WC predicts that the (10-10) face of PdNiCu2 in R-3m, rhombohedral (6.0 Å thin film) (remark: doubtful) has a work function Φ of 4.74 eV.
DFT (r2SCAN) predicts that a rhodium-for-copper substitution (site 2 of 2) in Cu2ZnGeTe4 in I-4, tetragonal (on 1 of 8 sublattice sites) has a unit-cell edge length a of 6.033 angstrom, a c of 12.00 angstrom, a mean dopant-site bond length (CN = 4) of 2.547 angstrom and a relative change in volume per atom of 0.349 %.
DFT (PBEsol) gives a neutral magnesium antisite on the strontium site (next to 12 Ag, 3 Mg and 1 Sr) in Sr3MgAg8 in Cm, monoclinic (36-atom cell, chemical potentials of the pure elements) a defect formation enthalpy ΔHf of 0.33 eV.
LDA (VWN) predicts that a platinum-for-ruthenium substitution (site 1 of 2) in HfZr5Ru4 in P4/mmm, tetragonal (with 25% platinum) has an electronic density of states near the Fermi level (within about 0.4 eV) of 0.733 states/eV per atom.
WC predicts that Ca2Mn2O2SSe in P1, triclinic has a calculated width of the largest electronic gap close to EF of 1.778 eV and a calculated E_gap (HOMO-LUMO) of 1.778 eV.
DFT-LDA gives the (11-20) surface of IrCo3Ni in R3m (5.1 Å film) an electronic density of states near the Fermi level (within about 0.2 eV) of 1.481 states/eV per atom, a DOS spin polarization near EF of -38.16 % and a largest local spin magnetic moment μ_spin of 1.864 μB.
hybrid DFT (HSE06) predicts that InAl4AsPSb3 in Cm, monoclinic has a heat of formation of -0.37 eV atom⁻¹.
DFT (PBEsol) gives the (010) face of LiVF4 in Cmmm, orthorhombic (10.0 Å thin film) an electronic density of states near the Fermi level (within about 0.2 eV) of 0.703 states/eV per atom, a DOS spin polarization near EF of 100 % and a largest local spin magnetic moment μ_spin of 1.921 μB.